Computed values

compound & symmetry & theory & remark & enthalpy of formation [eV per atom] & experimental value \\
\hline
SbSI (antimony sulphoiodide) & Pnma, No. 62 & r2SCAN+rVV10 & doubtful: it includes the strain energy of another functional's geometry & -0.53 & SbSI (phase not stated): formation enthalpy = -25.4 kcal/mol (vapour pressure measurement) \\